Simulation summary

At the r²SCAN level, tungsten interstitial in amorphous TiB2 (largest interstitial voids as initial sites, relaxed, arithmetic mean over sites) (remark: this method missed its lab check; a learned potential made the glass; the glass settled further at some sites; an estimate, as the glass settled further at some sites; single hops understate the barrier to diffusion) shows a saddle-point energy of the lowest-barrier hop relative to bulk W of 2.39 eV.
According to r²SCAN, palladium interstitial in amorphous W2C (largest interstitial voids as initial sites, relaxed, arithmetic mean over sites) (remark: this method missed its lab check; a learned potential made the glass; the glass settled further at some sites; an estimate, as the glass settled further at some sites; single hops understate the barrier to diffusion) has a saddle-point energy of the lowest-barrier hop relative to bulk Pd of 2.91 eV.
At the PBEsol on r²SCAN geometries level, yttrium interstitial in amorphous W2N (largest interstitial voids as initial sites, relaxed, arithmetic mean over sites) (remark: the same calculation in r2SCAN missed its lab check; a learned potential made the glass; a lower path may be missing; an estimate, as the glass settled further at some sites; single hops understate the barrier to diffusion) shows a saddle-point energy of the lowest-barrier hop relative to bulk Y of 0.77 eV.
According to r²SCAN, an extra Au atom in amorphous Ru50Ti50 (relaxed from the largest voids, mean over sites) (remark: not checked against measurements; a learned potential made the glass; other atoms move most in some hops) has a saddle-point energy of the lowest-barrier hop relative to bulk Au of 1.25 eV.
At the RPBE on r²SCAN geometries level, gallium interstitial in amorphous Ru70Ta30 (largest interstitial voids as initial sites, relaxed, arithmetic mean over sites) (remark: not checked against measurements; a learned potential made the glass; other atoms move most in some hops) shows a saddle-point energy of the lowest-barrier hop relative to bulk Ga of 1.05 eV.
According to RPBE on r²SCAN geometries, tantalum interstitial in amorphous Pd80Si20 (largest interstitial voids as initial sites, relaxed, arithmetic mean over sites) (remark: not checked against measurements; a learned potential made the glass; other atoms move most in some hops) has a saddle-point energy of the lowest-barrier hop relative to bulk Ta of 0.53 eV.
At the RPBE on r²SCAN geometries level, zirconium interstitial in amorphous Ni60Nb40 (largest interstitial voids as initial sites, relaxed, arithmetic mean over sites) (remark: not checked against measurements; a learned potential made the glass; other atoms move most in some hops) shows a saddle-point energy of the lowest-barrier hop relative to bulk Zr of 2.20 eV.
According to PBEsol on r²SCAN geometries, an extra In atom in amorphous TaN (relaxed from the largest voids, mean over sites) (remark: the same calculation in r2SCAN missed its lab check; a learned potential made the glass; an estimate, as the glass settled further at some sites; single hops understate the barrier to diffusion) has a saddle-point energy of the lowest-barrier hop relative to bulk In of 5.25 eV.
At the PBEsol on r²SCAN geometries level, lithium interstitial in amorphous Ni60Nb40 (largest interstitial voids as initial sites, relaxed, arithmetic mean over sites) (remark: not checked against measurements; a learned potential made the glass; some hops don't start from their lowest state) shows a saddle-point energy of the lowest-barrier hop relative to bulk Li of 1.97 eV.
At the PBEsol on r²SCAN geometries level, indium interstitial in amorphous TiB2 (largest interstitial voids as initial sites, relaxed, arithmetic mean over sites) (remark: the same calculation in r2SCAN missed its lab check; a learned potential made the glass; an estimate, as the glass settled further at some sites; some hops end in hardly any well; the glass settled further at some sites; single hops understate the barrier to diffusion) shows a saddle-point energy of the lowest-barrier hop relative to bulk In of 4.44 eV.
At the PBEsol on r²SCAN geometries level, an V atom inserted into amorphous Ta50Si20N30 (largest interstitial voids as initial sites, relaxed, arithmetic mean over sites) (remark: the same calculation in r2SCAN missed its lab check; a learned potential made the glass; an estimate, as the glass settled further at some sites; single hops understate the barrier to diffusion) shows a saddle-point energy of the lowest-barrier hop relative to bulk V of 1.15 eV.